Q: What does optB88-vdW give for the (110) surface plane of Sc4ZrRh5 intermetallic in No. 123 (6.8 Å film)?
A: The work function is 4.32 eV.

Q: What does GGA-PBEsol give for the cesium gold carbide CsAuC2 in No. 123?
A: The calculated smallest direct gap is 1.741 eV.

Task: estimate the mBEEF result for La2PtNiZn4 intermetallic in No. 38.
Answer: density of states within about 0.4 eV of the Fermi level 0.453 states/eV per atom

Task: estimate the GGA-PBEsol result for Ru substituting for Fe (13-fold site) in Fe4Co2SnSi in P-4m2 (1 in 16).
Answer: substitution energy 0.09 eV

Q: What does HSE give for niobium substituting for tellurium in Sc2MnTeO8 in No. 65 (1 in 4)?
A: The calculated widest gap near the Fermi level is 1.847 eV, the calculated gap between filled and empty levels is 0.038 eV, the net spin moment of the cell is 11 μB and the largest spin moment on one atom is 2.759 μB.

Task: estimate the GGA-PBEsol result for a neutral Zn vacancy (site 2 of 3) in Ba4PdZn3 in Pmm2 (32-atom cell, from the pure elements).
Answer: defect formation energy 0.63 eV

Q: What does HSE give for the scandium rhodium germanide Sc4Rh7Ge6 in No. 229?
A: The density of states within about 0.4 eV of the Fermi level is 0.331 states/eV per atom.

Task: estimate the r²SCAN result for zinc substituting for lithium in LiCdPSe4 in No. 82 (1 in 5).
Answer: substitution energy 2.33 eV

Task: estimate the r2SCAN+D3(BJ)+SOC result for fluorine substituting for nitrogen (site 2 of 2) in hafnium zinc nitride Hf4ZnN3 in No. 194 (1 in 18).
Answer: density of states within about 0.4 eV of the Fermi level 0.324 states/eV per atom

Task: estimate the rev-vdW-DF2 result for BiSb3SeTe5 in No. 6.
Answer: volume 32.3 Å³ per atom

Q: What does HSE give for the tin silicide Sn7Si5 in No. 6?
A: The calculated widest gap near the Fermi level is 0.589 eV and the calculated gap between filled and empty levels is 0.589 eV.

Task: estimate the GGA-PBEsol result for TaNb2Ru5 intermetallic in No. 55.
Answer: volume 15.0 Å³ per atom